First-principles data

r²SCAN run on silver vanadium fluoride (Ag2VF8) in C2/m finished: ⟨μ_spin(Ag)⟩ including induced moments = 0.50 μ_B
r²SCAN+U run on strontium cobalt iridium oxide (Sr3CoIrO6) in C2/c finished: ⟨μ_spin(Co)⟩ including induced moments = 3 μ_B, ⟨μ_spin(Ir)⟩ including induced moments = 1 μ_B
r²SCAN run on Fe2VS4 in Cm finished: ⟨μ_spin(V)⟩ including induced moments = 1.81 μ_B
r²SCAN run on BaAlRuO6 in P312 finished: ⟨μ_spin(Ru)⟩ including induced moments = 1 μ_B